Calculations on the initial uptake of Mo(C6H6)2 with no inhibitor on bare cobalt(0001) versus amorphous SiO$_{2}$, OH coverage 4.1 nm⁻² (precursor at 10 Pa) with transition-state theory on r2SCAN+rVV10 (no better than guessing on published processes) (remark: this method missed its lab check on sticking probabilities; first steps on ideal surfaces, not a film's selectivity; one patch of a glass that a learned potential made; the limits are for a further step that takes 1 s or no time; the slab has a lower form; this approach missed its lab check on selectivity; uptake on Co(0001) may be too high; uptake on SiO2 may be too low) yield a lower limit of log10 of the uptake rate on Co(0001) over that on SiO2 (150 °C) of 4.4, a lower limit of log10 of the uptake rate on Co(0001) over that on SiO2 (250 °C) of 4.4, a lower limit of log10 of the uptake rate on Co(0001) over that on SiO2 (350 °C) of 4.4, a upper limit of log10 of the uptake rate on Co(0001) over that on SiO2 (150 °C) of 7.3, a upper limit of log10 of the uptake rate on Co(0001) over that on SiO2 (250 °C) of 9.4 and a upper limit of log10 of the uptake rate on Co(0001) over that on SiO2 (350 °C) of 10.7.